Relaxed structures from a DFT study of Bi at the coincidence interface of Mo(110) with Ti-terminated TiN(111)

They can include metastable forms and reference structures, such as a clean host or a free molecule. Learned potentials proposed many of the starting structures, and made any amorphous part.

A periodic cell (BiMo83N39Ti52), relaxed in r2SCAN with the first 40 atoms held:
175
Lattice="7.2762 2.5725 0 -1.819 12.8626 0 1.4082 1.3979 23.1221" pbc="T T T"
N 3.259 3.461 18.85
N 6.189 3.461 18.849
N 0.016 13.747 18.849
N 1.681 6.017 18.855
N 4.643 6.024 18.851
N 7.595 6.029 18.851
N 3.031 8.578 18.867
N 5.992 8.583 18.862
N 7.358 11.148 18.868
N 1.496 11.155 18.86
N 4.421 11.15 18.865
N 2.935 13.741 18.851
N 5.852 13.734 18.855
Ti 1.846 2.611 20.042
Ti 4.768 2.605 20.049
Ti 3.209 5.189 20.025
Ti 6.176 5.189 20.032
Ti 1.546 7.737 20.031
Ti 4.521 7.745 20.024
Ti 7.502 7.755 20.022
Ti 2.92 10.304 20.05
Ti 5.861 10.306 20.041
Ti -0.001 10.304 20.053
Ti 1.472 12.885 20.053
Ti 4.369 12.88 20.054
Ti 5.852 15.462 20.052
Mo 3.229 3.897 22.427
Mo 5.931 3.897 22.409
Mo 2.426 6.517 22.389
Mo 5.132 6.501 22.402
Mo 7.82 6.482 22.423
Mo 1.534 9.121 22.399
Mo 4.26 9.118 22.399
Mo 6.982 9.105 22.392
Mo 0.562 11.66 22.371
Mo 3.323 11.675 22.378
Mo 6.073 11.687 22.39
Mo -0.437 14.193 22.389
Mo 2.311 14.204 22.375
Mo 5.072 14.217 22.37
Mo 0.949 1.238 1.487
Mo 0.051 3.819 1.52
Mo 2.771 3.816 1.51
Mo 5.495 3.815 1.501
Mo 1.888 6.392 1.506
Mo 4.608 6.391 1.515
Mo 0.976 8.969 1.467
Mo 3.708 8.968 1.478
Mo 6.437 8.966 1.486
Mo 0.045 11.539 1.465
Mo 2.779 11.543 1.46
Mo 5.516 11.545 1.466
Mo 1.859 14.102 1.481
Mo 4.589 14.107 1.466
Mo 1.867 2.529 3.715
Mo 4.593 2.529 3.708
Mo 0.955 5.1 3.709
Mo 3.688 5.104 3.721
Mo 6.417 5.098 3.716
Mo 0.049 7.678 3.709
Mo 2.774 7.677 3.707
Mo 5.505 7.675 3.713
Mo -0.859 10.251 3.685
Mo 1.87 10.251 3.693
Mo 4.599 10.25 3.696
Mo 0.954 12.822 3.695
Mo 3.688 12.819 3.694
Mo 5.501 15.392 3.703
Mo 0.958 1.243 5.939
Mo 2.772 3.815 5.948
Mo 5.505 3.815 5.945
Mo 1.865 6.385 5.934
Mo 4.595 6.382 5.936
Mo 0.947 8.966 5.92
Mo 3.681 8.96 5.915
Mo 6.416 8.96 5.929
Mo 0.047 11.53 5.936
Mo 2.764 11.54 5.921
Mo 5.497 11.534 5.923
Mo 1.865 14.107 5.937
Mo 4.594 14.107 5.931
Mo 0.04 3.822 5.956
Mo 2.728 7.637 8.106
Mo 0.022 7.675 8.133
Mo -0.869 10.26 8.127
Mo 1.867 10.254 8.139
Mo 4.592 10.269 8.1
Mo 0.949 12.838 8.146
Mo 3.691 12.845 8.139
Mo 1.869 2.523 8.181
Mo 4.599 2.532 8.173
Mo 0.951 5.088 8.171
Mo 3.676 5.074 8.166
Mo 6.424 5.085 8.169
Mo 5.48 7.66 8.155
Mo 5.509 15.404 8.166
Mo 2.73 11.657 10.341
Mo 1.006 1.267 10.404
Mo 2.757 3.808 10.405
Mo 5.528 3.812 10.405
Mo 1.797 6.333 10.379
Mo 4.601 6.271 10.361
Mo 7.299 6.358 10.393
Mo 6.449 8.916 10.363
Mo 0.739 8.954 10.374
Mo 0.071 11.585 10.353
Mo 5.451 11.551 10.382
Mo 1.934 14.15 10.392
Mo 4.668 14.15 10.374
Bi 3.588 8.922 10.499
Ti 1.81 2.597 12.729
Ti 4.705 2.593 12.736
Ti 0.357 5.171 12.741
Ti 3.277 5.178 12.729
Ti 6.192 5.165 12.731
Ti 1.419 12.884 12.742
Ti 5.788 15.448 12.732
Ti 1.692 7.735 12.778
Ti 4.706 7.717 12.787
Ti 0.055 10.299 12.753
Ti 6.041 10.328 12.783
Ti 3.015 10.355 12.82
Ti 4.37 12.877 12.757
N 3.258 1.737 13.936
N 1.783 4.324 13.923
N 4.702 4.318 13.926
N 7.619 4.313 13.931
N 0.24 6.897 13.927
N 3.184 6.902 13.921
N 6.137 6.895 13.925
N 1.586 9.466 13.937
N 4.556 9.479 13.908
N 0.013 12.024 13.936
N 2.952 12.039 13.95
N 5.904 12.036 13.941
N 4.362 14.596 13.938
Ti 3.227 3.46 15.13
Ti 6.153 3.454 15.131
Ti 1.713 6.044 15.14
Ti 4.647 6.037 15.134
Ti 7.575 6.039 15.135
Ti 0.154 8.614 15.146
Ti 3.104 8.615 15.146
Ti 6.036 8.618 15.136
Ti 1.516 11.175 15.142
Ti 4.474 11.168 15.148
Ti -0.018 13.746 15.131
Ti 2.913 13.741 15.133
Ti 5.853 13.741 15.134
N 1.795 2.598 16.389
N 4.722 2.598 16.392
N 3.202 5.168 16.386
N 6.14 5.168 16.388
N 1.637 7.741 16.395
N 4.587 7.741 16.388
N 7.535 7.742 16.386
N 0.069 10.313 16.405
N 3.013 10.313 16.402
N 5.963 10.314 16.399
N 1.478 12.887 16.4
N 4.411 12.885 16.402
N 5.829 15.459 16.395
Ti 3.124 6.874 17.645
Ti 6.076 6.88 17.645
Ti 7.45 9.44 17.646
Ti 1.751 4.309 17.652
Ti 4.694 4.314 17.654
Ti 7.633 4.315 17.657
Ti 1.565 9.438 17.651
Ti 4.504 9.437 17.652
Ti 0.048 12.021 17.656
Ti 2.977 12.016 17.655
Ti 5.905 12.014 17.655
Ti 1.47 14.602 17.658
Ti 4.398 14.6 17.657

A periodic cell (BiMo83N39Ti52), relaxed in r2SCAN with the first 40 atoms held:
175
Lattice="7.2762 2.5725 0 -1.819 12.8626 0 1.4082 1.3979 23.1221" pbc="T T T"
N 3.259 3.461 18.85
N 6.189 3.461 18.849
N 0.016 13.747 18.849
N 1.681 6.017 18.855
N 4.643 6.024 18.851
N 7.595 6.029 18.851
N 3.031 8.578 18.867
N 5.992 8.583 18.862
N 7.358 11.148 18.868
N 1.496 11.155 18.86
N 4.421 11.15 18.865
N 2.935 13.741 18.851
N 5.852 13.734 18.855
Ti 1.846 2.611 20.042
Ti 4.768 2.605 20.049
Ti 3.209 5.189 20.025
Ti 6.176 5.189 20.032
Ti 1.546 7.737 20.031
Ti 4.521 7.745 20.024
Ti 7.502 7.755 20.022
Ti 2.92 10.304 20.05
Ti 5.861 10.306 20.041
Ti -0.001 10.304 20.053
Ti 1.472 12.885 20.053
Ti 4.369 12.88 20.054
Ti 5.852 15.462 20.052
Mo 3.229 3.897 22.427
Mo 5.931 3.897 22.409
Mo 2.426 6.517 22.389
Mo 5.132 6.501 22.402
Mo 7.82 6.482 22.423
Mo 1.534 9.121 22.399
Mo 4.26 9.118 22.399
Mo 6.982 9.105 22.392
Mo 0.562 11.66 22.371
Mo 3.323 11.675 22.378
Mo 6.073 11.687 22.39
Mo -0.437 14.193 22.389
Mo 2.311 14.204 22.375
Mo 5.072 14.217 22.37
Mo 0.949 1.241 1.491
Mo 0.051 3.82 1.517
Mo 2.77 3.82 1.513
Mo 5.495 3.816 1.497
Mo 1.889 6.393 1.502
Mo 4.61 6.394 1.516
Mo 0.975 8.973 1.469
Mo 3.707 8.971 1.474
Mo 6.439 8.967 1.49
Mo 0.046 11.541 1.462
Mo 2.781 11.546 1.463
Mo 5.517 11.545 1.461
Mo 1.859 14.105 1.476
Mo 4.589 14.109 1.471
Mo 1.869 2.532 3.714
Mo 4.594 2.533 3.709
Mo 0.958 5.109 3.717
Mo 3.688 5.103 3.716
Mo 6.418 5.105 3.718
Mo 0.05 7.681 3.701
Mo 2.778 7.679 3.707
Mo 5.502 7.677 3.704
Mo -0.86 10.254 3.691
Mo 1.872 10.253 3.692
Mo 4.6 10.253 3.702
Mo 0.955 12.823 3.699
Mo 3.686 12.827 3.686
Mo 5.5 15.398 3.701
Mo 0.955 1.25 5.942
Mo 0.043 3.821 5.946
Mo 2.776 3.821 5.946
Mo 5.503 3.821 5.943
Mo 1.869 6.388 5.933
Mo 0.954 8.966 5.909
Mo 3.689 8.965 5.923
Mo 6.415 8.964 5.929
Mo 0.039 11.545 5.923
Mo 2.77 11.543 5.92
Mo 5.494 11.545 5.918
Mo 1.869 14.112 5.937
Mo 4.599 14.108 5.94
Mo 4.589 6.399 5.951
Mo 0.006 7.649 8.098
Mo 2.751 7.667 8.146
Mo -0.852 10.264 8.136
Mo 1.877 10.281 8.093
Mo 4.58 10.252 8.124
Mo 3.682 12.839 8.143
Mo 0.962 12.856 8.145
Mo 1.867 2.535 8.177
Mo 4.599 2.544 8.175
Mo 0.943 5.083 8.162
Mo 3.69 5.091 8.167
Mo 6.412 5.098 8.182
Mo 5.496 7.671 8.159
Mo 5.495 15.415 8.155
Mo 0.041 11.67 10.331
Mo 1.001 1.28 10.402
Mo 2.763 3.804 10.404
Mo 5.521 3.829 10.408
Mo 1.861 6.27 10.357
Mo 4.554 6.35 10.382
Mo 7.275 6.369 10.398
Mo 3.754 8.942 10.37
Mo 6.351 8.914 10.384
Mo 5.324 11.548 10.361
Mo 2.767 11.582 10.361
Mo 1.935 14.15 10.391
Mo 4.645 14.16 10.372
Bi 0.896 8.957 10.488
Ti 1.81 2.598 12.735
Ti 4.706 2.591 12.73
Ti 0.349 5.174 12.739
Ti 3.282 5.168 12.734
Ti 6.186 5.174 12.73
Ti 4.684 7.742 12.748
Ti 1.434 12.88 12.741
Ti 4.372 12.873 12.75
Ti 5.78 15.46 12.735
Ti 1.734 7.7 12.815
Ti 0.031 10.341 12.799
Ti 3.064 10.32 12.782
Ti 5.998 10.295 12.784
N 3.261 1.736 13.934
N 1.78 4.321 13.923
N 4.701 4.319 13.928
N 7.616 4.314 13.932
N 0.23 6.895 13.928
N 3.195 6.895 13.926
N 6.128 6.898 13.922
N 1.59 9.472 13.907
N 4.553 9.464 13.937
N 0.015 12.031 13.942
N 2.957 12.029 13.941
N 5.902 12.03 13.941
N 4.362 14.596 13.937
Ti 3.227 3.457 15.132
Ti 6.151 3.459 15.131
Ti 1.707 6.034 15.142
Ti 4.64 6.042 15.136
Ti 7.575 6.034 15.132
Ti 0.152 8.609 15.145
Ti 3.088 8.613 15.142
Ti 6.049 8.614 15.144
Ti 1.524 11.161 15.136
Ti 4.479 11.182 15.146
Ti -0.017 13.741 15.13
Ti 2.916 13.739 15.131
Ti 5.85 13.744 15.138
N 1.795 2.597 16.389
N 4.722 2.597 16.392
N 3.203 5.166 16.388
N 6.139 5.169 16.387
N 1.635 7.739 16.395
N 4.585 7.741 16.389
N 7.533 7.738 16.39
N 0.071 10.312 16.402
N 3.014 10.313 16.401
N 5.963 10.313 16.401
N 1.48 12.884 16.398
N 4.41 12.886 16.404
N 5.828 15.46 16.396
Ti 3.124 6.874 17.645
Ti 6.076 6.876 17.648
Ti 4.503 9.436 17.649
Ti 7.45 9.441 17.649
Ti 1.749 4.311 17.65
Ti 4.695 4.313 17.654
Ti 7.634 4.313 17.657
Ti 1.564 9.438 17.654
Ti 0.05 12.021 17.655
Ti 2.975 12.017 17.655
Ti 5.906 12.013 17.653
Ti 1.47 14.604 17.658
Ti 4.399 14.598 17.657

A periodic cell (BiMo83N39Ti52), relaxed in r2SCAN with the first 40 atoms held:
175
Lattice="7.2762 2.5725 0 -1.819 12.8626 0 1.4082 1.3979 23.1221" pbc="T T T"
N 3.259 3.461 18.85
N 6.189 3.461 18.849
N 0.016 13.747 18.849
N 1.681 6.017 18.855
N 4.643 6.024 18.851
N 7.595 6.029 18.851
N 3.031 8.578 18.867
N 5.992 8.583 18.862
N 7.358 11.148 18.868
N 1.496 11.155 18.86
N 4.421 11.15 18.865
N 2.935 13.741 18.851
N 5.852 13.734 18.855
Ti 1.846 2.611 20.042
Ti 4.768 2.605 20.049
Ti 3.209 5.189 20.025
Ti 6.176 5.189 20.032
Ti 1.546 7.737 20.031
Ti 4.521 7.745 20.024
Ti 7.502 7.755 20.022
Ti 2.92 10.304 20.05
Ti 5.861 10.306 20.041
Ti -0.001 10.304 20.053
Ti 1.472 12.885 20.053
Ti 4.369 12.88 20.054
Ti 5.852 15.462 20.052
Mo 3.229 3.897 22.427
Mo 5.931 3.897 22.409
Mo 2.426 6.517 22.389
Mo 5.132 6.501 22.402
Mo 7.82 6.482 22.423
Mo 1.534 9.121 22.399
Mo 4.26 9.118 22.399
Mo 6.982 9.105 22.392
Mo 0.562 11.66 22.371
Mo 3.323 11.675 22.378
Mo 6.073 11.687 22.39
Mo -0.437 14.193 22.389
Mo 2.311 14.204 22.375
Mo 5.072 14.217 22.37
Mo 0.954 1.241 1.491
Mo 0.055 3.819 1.518
Mo 2.776 3.818 1.513
Mo 5.501 3.814 1.497
Mo 1.891 6.393 1.501
Mo 4.612 6.393 1.518
Mo 0.979 8.971 1.471
Mo 3.714 8.967 1.475
Mo 6.444 8.966 1.49
Mo 0.049 11.54 1.46
Mo 2.784 11.543 1.463
Mo 5.519 11.545 1.462
Mo 1.865 14.103 1.476
Mo 4.594 14.106 1.472
Mo 1.877 2.525 3.711
Mo 4.601 2.53 3.71
Mo 0.967 5.102 3.717
Mo 3.695 5.098 3.711
Mo 6.426 5.103 3.721
Mo 0.058 7.678 3.701
Mo 2.784 7.678 3.715
Mo 5.511 7.678 3.712
Mo -0.847 10.247 3.693
Mo 1.88 10.252 3.687
Mo 4.607 10.252 3.697
Mo 0.964 12.82 3.697
Mo 3.696 12.822 3.691
Mo 5.509 15.392 3.702
Mo 0.974 1.242 5.941
Mo 0.061 3.809 5.938
Mo 5.517 3.814 5.947
Mo 1.882 6.387 5.933
Mo 4.606 6.385 5.938
Mo 0.964 8.96 5.926
Mo 3.69 8.966 5.924
Mo 6.422 8.96 5.922
Mo 0.056 11.535 5.926
Mo 2.788 11.53 5.933
Mo 5.506 11.539 5.921
Mo 1.883 14.105 5.933
Mo 4.606 14.107 5.931
Mo 2.783 3.823 5.958
Mo 5.473 7.635 8.112
Mo 0.055 7.696 8.107
Mo 2.766 7.676 8.146
Mo -0.842 10.266 8.131
Mo 1.869 10.259 8.118
Mo 4.602 10.252 8.147
Mo 3.698 12.835 8.139
Mo 1.899 2.514 8.167
Mo 4.618 2.526 8.175
Mo 0.955 5.088 8.163
Mo 3.703 5.084 8.174
Mo 6.428 5.075 8.168
Mo 0.979 12.831 8.156
Mo 5.528 15.397 8.165
Mo 1.031 1.251 10.401
Mo 2.801 3.8 10.4
Mo 5.537 3.823 10.406
Mo 1.916 6.33 10.359
Mo 4.555 6.347 10.384
Mo 7.37 6.277 10.368
Mo 3.49 8.943 10.373
Mo 0.904 8.963 10.391
Mo 0.121 11.575 10.357
Mo 2.78 11.573 10.351
Mo 5.433 11.637 10.373
Mo 1.955 14.139 10.394
Mo 4.685 14.157 10.377
Bi 6.34 8.911 10.502
Ti 1.817 2.591 12.73
Ti 4.708 2.594 12.728
Ti 3.282 5.171 12.736
Ti 6.188 5.178 12.725
Ti 1.425 12.874 12.737
Ti 5.787 15.453 12.736
Ti 0.371 5.159 12.764
Ti 4.641 7.74 12.78
Ti 1.72 7.762 12.773
Ti 0.047 10.305 12.767
Ti 3.025 10.305 12.756
Ti 5.988 10.367 12.831
Ti 4.353 12.881 12.751
N 3.26 1.737 13.933
N 1.786 4.322 13.925
N 4.703 4.322 13.924
N 7.619 4.315 13.928
N 0.234 6.911 13.911
N 3.183 6.9 13.924
N 6.122 6.904 13.92
N 1.578 9.47 13.935
N 4.543 9.474 13.932
N 0.011 12.024 13.938
N 2.946 12.028 13.936
N 4.359 14.597 13.938
N 5.895 12.046 13.954
Ti 3.227 3.463 15.133
Ti 6.151 3.459 15.128
Ti 1.701 6.049 15.131
Ti 4.644 6.043 15.137
Ti 7.576 6.037 15.129
Ti 3.098 8.62 15.142
Ti 6.045 8.619 15.146
Ti 1.517 11.171 15.138
Ti 4.459 11.178 15.146
Ti -0.017 13.743 15.129
Ti 2.91 13.745 15.131
Ti 5.847 13.743 15.137
Ti 0.146 8.604 15.154
N 1.794 2.598 16.388
N 4.722 2.599 16.392
N 3.2 5.171 16.385
N 6.139 5.171 16.384
N 1.635 7.742 16.396
N 4.585 7.742 16.39
N 7.533 7.742 16.385
N 0.068 10.314 16.404
N 3.008 10.314 16.405
N 5.957 10.314 16.401
N 1.478 12.887 16.398
N 4.406 12.887 16.403
N 5.828 15.461 16.395
Ti 1.748 4.312 17.648
Ti 3.123 6.874 17.644
Ti 6.075 6.879 17.646
Ti 4.503 9.438 17.649
Ti 4.695 4.312 17.655
Ti 7.633 4.315 17.656
Ti 1.562 9.44 17.654
Ti 7.448 9.44 17.651
Ti 0.048 12.022 17.655
Ti 2.974 12.018 17.655
Ti 5.905 12.013 17.654
Ti 1.47 14.604 17.657
Ti 4.397 14.599 17.657

A periodic cell (BiMo83N39Ti52), relaxed in r2SCAN with the first 40 atoms held:
175
Lattice="7.2762 2.5725 0 -1.819 12.8626 0 1.4082 1.3979 23.1221" pbc="T T T"
N 3.259 3.461 18.85
N 6.189 3.461 18.849
N 0.016 13.747 18.849
N 1.681 6.017 18.855
N 4.643 6.024 18.851
N 7.595 6.029 18.851
N 3.031 8.578 18.867
N 5.992 8.583 18.862
N 7.358 11.148 18.868
N 1.496 11.155 18.86
N 4.421 11.15 18.865
N 2.935 13.741 18.851
N 5.852 13.734 18.855
Ti 1.846 2.611 20.042
Ti 4.768 2.605 20.049
Ti 3.209 5.189 20.025
Ti 6.176 5.189 20.032
Ti 1.546 7.737 20.031
Ti 4.521 7.745 20.024
Ti 7.502 7.755 20.022
Ti 2.92 10.304 20.05
Ti 5.861 10.306 20.041
Ti -0.001 10.304 20.053
Ti 1.472 12.885 20.053
Ti 4.369 12.88 20.054
Ti 5.852 15.462 20.052
Mo 3.229 3.897 22.427
Mo 5.931 3.897 22.409
Mo 2.426 6.517 22.389
Mo 5.132 6.501 22.402
Mo 7.82 6.482 22.423
Mo 1.534 9.121 22.399
Mo 4.26 9.118 22.399
Mo 6.982 9.105 22.392
Mo 0.562 11.66 22.371
Mo 3.323 11.675 22.378
Mo 6.073 11.687 22.39
Mo -0.437 14.193 22.389
Mo 2.311 14.204 22.375
Mo 5.072 14.217 22.37
Mo 0.956 1.246 1.487
Mo 0.059 3.826 1.521
Mo 2.778 3.823 1.508
Mo 5.503 3.82 1.501
Mo 1.899 6.398 1.505
Mo 4.618 6.397 1.513
Mo 0.981 8.978 1.466
Mo 3.716 8.975 1.478
Mo 6.448 8.972 1.487
Mo 0.054 11.546 1.465
Mo 2.79 11.548 1.459
Mo 5.523 11.551 1.464
Mo 1.867 14.109 1.481
Mo 4.597 14.113 1.468
Mo 1.884 2.539 3.715
Mo 4.607 2.543 3.707
Mo 0.972 5.113 3.713
Mo 3.704 5.114 3.719
Mo 6.433 5.112 3.717
Mo 0.067 7.686 3.701
Mo 2.789 7.685 3.699
Mo 5.517 7.691 3.713
Mo -0.843 10.26 3.69
Mo 1.887 10.259 3.698
Mo 4.615 10.26 3.695
Mo 0.969 12.835 3.691
Mo 3.7 12.833 3.693
Mo 5.515 15.402 3.706
Mo 0.979 1.261 5.944
Mo 0.067 3.831 5.944
Mo 2.792 3.832 5.944
Mo 5.519 3.834 5.947
Mo 1.883 6.409 5.947
Mo 4.613 6.403 5.941
Mo 0.98 8.975 5.918
Mo 3.707 8.977 5.926
Mo 6.441 8.971 5.929
Mo 0.067 11.555 5.922
Mo 2.789 11.555 5.917
Mo 5.524 11.552 5.908
Mo 1.894 14.117 5.948
Mo 4.613 14.13 5.926
Mo 0.053 7.683 8.14
Mo 2.792 7.682 8.139
Mo 4.595 10.238 8.09
Mo -0.807 10.306 8.091
Mo 1.895 10.263 8.127
Mo 3.727 12.852 8.144
Mo 1.892 2.551 8.181
Mo 4.61 2.561 8.164
Mo 0.979 5.104 8.161
Mo 3.701 5.109 8.179
Mo 6.433 5.116 8.178
Mo 5.513 7.672 8.156
Mo 0.981 12.855 8.157
Mo 5.537 15.44 8.156
Mo 2.722 11.589 10.335
Mo 4.639 14.253 10.349
Mo 1.028 1.283 10.403
Mo 2.779 3.819 10.405
Mo 5.536 3.846 10.404
Mo 1.851 6.359 10.375
Mo 4.555 6.365 10.387
Mo 7.303 6.37 10.395
Mo 6.435 8.854 10.366
Mo 1.102 8.981 10.367
Mo 3.673 8.95 10.394
Mo 0.132 11.605 10.359
Mo 1.943 14.158 10.392
Bi 5.55 11.584 10.471
Ti 1.81 2.597 12.729
Ti 4.699 2.603 12.733
Ti 0.349 5.17 12.742
Ti 3.273 5.178 12.732
Ti 6.186 5.176 12.733
Ti 1.425 12.882 12.743
Ti 5.789 15.454 12.729
Ti 1.701 7.741 12.757
Ti 4.667 7.742 12.757
Ti 0.066 10.315 12.782
Ti 3.004 10.284 12.787
Ti 6.007 10.254 12.829
Ti 4.332 12.896 12.762
N 3.256 1.739 13.936
N 1.777 4.325 13.923
N 4.697 4.32 13.925
N 7.617 4.313 13.929
N 0.227 6.892 13.931
N 3.177 6.899 13.922
N 6.122 6.898 13.92
N 1.573 9.457 13.948
N 4.53 9.458 13.942
N 0.013 12.024 13.941
N 2.943 12.022 13.941
N 5.892 12.031 13.913
N 4.357 14.598 13.934
Ti 3.222 3.463 15.132
Ti 6.148 3.457 15.13
Ti 1.698 6.042 15.137
Ti 4.64 6.035 15.135
Ti 7.571 6.033 15.132
Ti 0.133 8.606 15.148
Ti 3.091 8.608 15.148
Ti 1.52 11.175 15.144
Ti 4.467 11.177 15.142
Ti -0.021 13.742 15.13
Ti 2.909 13.743 15.132
Ti 5.847 13.73 15.127
Ti 6.032 8.602 15.151
N 1.792 2.597 16.388
N 4.72 2.598 16.391
N 3.197 5.168 16.386
N 6.137 5.168 16.387
N 1.628 7.739 16.396
N 4.579 7.737 16.395
N 7.532 7.737 16.389
N 0.065 10.312 16.401
N 3.01 10.312 16.404
N 5.954 10.311 16.401
N 1.476 12.886 16.4
N 4.406 12.884 16.4
N 5.826 15.457 16.393
Ti 3.122 6.871 17.645
Ti 6.075 6.877 17.647
Ti 7.447 9.439 17.648
Ti 1.749 4.309 17.651
Ti 4.694 4.312 17.654
Ti 7.631 4.315 17.657
Ti 1.561 9.436 17.653
Ti 4.502 9.438 17.653
Ti 0.046 12.02 17.656
Ti 2.974 12.016 17.655
Ti 5.903 12.013 17.655
Ti 1.469 14.602 17.657
Ti 4.398 14.598 17.654

A periodic cell (BiMo83N39Ti52), relaxed in r2SCAN with the first 40 atoms held:
175
Lattice="7.2762 2.5725 0 -1.819 12.8626 0 1.4082 1.3979 23.1221" pbc="T T T"
N 3.259 3.461 18.85
N 6.189 3.461 18.849
N 0.016 13.747 18.849
N 1.681 6.017 18.855
N 4.643 6.024 18.851
N 7.595 6.029 18.851
N 3.031 8.578 18.867
N 5.992 8.583 18.862
N 7.358 11.148 18.868
N 1.496 11.155 18.86
N 4.421 11.15 18.865
N 2.935 13.741 18.851
N 5.852 13.734 18.855
Ti 1.846 2.611 20.042
Ti 4.768 2.605 20.049
Ti 3.209 5.189 20.025
Ti 6.176 5.189 20.032
Ti 1.546 7.737 20.031
Ti 4.521 7.745 20.024
Ti 7.502 7.755 20.022
Ti 2.92 10.304 20.05
Ti 5.861 10.306 20.041
Ti -0.001 10.304 20.053
Ti 1.472 12.885 20.053
Ti 4.369 12.88 20.054
Ti 5.852 15.462 20.052
Mo 3.229 3.897 22.427
Mo 5.931 3.897 22.409
Mo 2.426 6.517 22.389
Mo 5.132 6.501 22.402
Mo 7.82 6.482 22.423
Mo 1.534 9.121 22.399
Mo 4.26 9.118 22.399
Mo 6.982 9.105 22.392
Mo 0.562 11.66 22.371
Mo 3.323 11.675 22.378
Mo 6.073 11.687 22.39
Mo -0.437 14.193 22.389
Mo 2.311 14.204 22.375
Mo 5.072 14.217 22.37
Mo 0.954 1.245 1.492
Mo 0.055 3.826 1.515
Mo 2.776 3.823 1.513
Mo 5.5 3.822 1.497
Mo 1.896 6.398 1.501
Mo 4.615 6.399 1.519
Mo 0.98 8.978 1.471
Mo 3.714 8.975 1.475
Mo 6.446 8.972 1.49
Mo 0.053 11.545 1.46
Mo 2.785 11.549 1.462
Mo 5.519 11.552 1.461
Mo 1.865 14.11 1.478
Mo 4.595 14.114 1.471
Mo 1.878 2.544 3.712
Mo 4.603 2.54 3.713
Mo 0.968 5.117 3.717
Mo 3.699 5.114 3.717
Mo 6.43 5.113 3.719
Mo 0.059 7.685 3.693
Mo 2.784 7.692 3.709
Mo 5.513 7.688 3.709
Mo -0.848 10.26 3.697
Mo 1.883 10.261 3.692
Mo 4.612 10.259 3.695
Mo 0.964 12.834 3.699
Mo 3.697 12.834 3.692
Mo 5.512 15.409 3.696
Mo 0.056 3.834 5.941
Mo 2.782 3.835 5.947
Mo 5.517 3.835 5.947
Mo 1.879 6.405 5.936
Mo 4.608 6.405 5.941
Mo 0.97 8.98 5.923
Mo 3.705 8.973 5.924
Mo 6.423 8.984 5.944
Mo 5.521 11.549 5.915
Mo 0.056 11.556 5.921
Mo 2.791 11.553 5.911
Mo 1.878 14.132 5.93
Mo 4.611 14.129 5.928
Mo 0.976 1.255 5.956
Mo 0.056 7.681 8.126
Mo 2.775 7.677 8.146
Mo 1.865 10.24 8.089
Mo -0.835 10.265 8.137
Mo 4.598 10.26 8.141
Mo 3.74 12.888 8.092
Mo 1.869 2.56 8.168
Mo 4.616 2.574 8.165
Mo 0.957 5.112 8.174
Mo 3.689 5.117 8.175
Mo 6.424 5.122 8.181
Mo 5.512 7.68 8.154
Mo 0.988 12.853 8.154
Mo 5.521 15.431 8.165
Mo 0.025 11.604 10.338
Mo 0.995 1.283 10.4
Mo 2.762 3.835 10.399
Mo 5.533 3.841 10.404
Mo 1.81 6.361 10.383
Mo 4.547 6.36 10.386
Mo 7.288 6.38 10.397
Mo 3.695 8.864 10.378
Mo 6.391 8.941 10.38
Mo 0.946 8.964 10.387
Mo 5.654 11.57 10.354
Mo 1.886 14.248 10.367
Mo 4.682 14.168 10.377
Bi 2.842 11.608 10.464
Ti 1.803 2.603 12.73
Ti 4.705 2.592 12.727
Ti 0.347 5.176 12.738
Ti 3.275 5.177 12.734
Ti 6.185 5.172 12.728
Ti 1.404 12.889 12.741
Ti 5.787 15.459 12.738
Ti 1.706 7.734 12.767
Ti 4.68 7.74 12.752
Ti 3.033 10.244 12.83
Ti 0.042 10.285 12.777
Ti 6.006 10.306 12.764
Ti 4.392 12.889 12.786
N 3.257 1.736 13.929
N 1.777 4.323 13.92
N 4.7 4.317 13.924
N 7.616 4.315 13.933
N 0.226 6.895 13.924
N 3.182 6.898 13.919
N 6.125 6.899 13.92
N 4.546 9.457 13.94
N 0.011 12.019 13.939
N 2.947 12.022 13.916
N 4.365 14.596 13.941
N 1.574 9.45 13.95
N 5.899 12.024 13.951
Ti 3.224 3.459 15.13
Ti 6.149 3.454 15.131
Ti 1.705 6.035 15.138
Ti 4.64 6.035 15.133
Ti 7.572 6.037 15.132
Ti 0.141 8.602 15.147
Ti 6.035 8.612 15.14
Ti 1.524 11.174 15.139
Ti 4.465 11.172 15.149
Ti -0.018 13.744 15.129
Ti 2.913 13.73 15.124
Ti 5.856 13.744 15.143
Ti 3.088 8.596 15.155
N 1.793 2.598 16.387
N 4.72 2.595 16.39
N 3.2 5.165 16.386
N 6.138 5.168 16.385
N 1.63 7.736 16.399
N 4.585 7.736 16.392
N 7.531 7.738 16.387
N 0.07 10.311 16.404
N 3.009 10.31 16.404
N 5.957 10.31 16.401
N 1.478 12.884 16.398
N 4.407 12.884 16.401
N 5.828 15.459 16.396
Ti 3.123 6.87 17.646
Ti 6.076 6.877 17.647
Ti 7.449 9.438 17.647
Ti 1.75 4.309 17.65
Ti 4.693 4.314 17.654
Ti 7.632 4.313 17.655
Ti 1.563 9.438 17.655
Ti 4.502 9.436 17.651
Ti 0.048 12.021 17.656
Ti 2.974 12.017 17.656
Ti 5.903 12.011 17.655
Ti 1.47 14.602 17.655
Ti 4.397 14.597 17.657
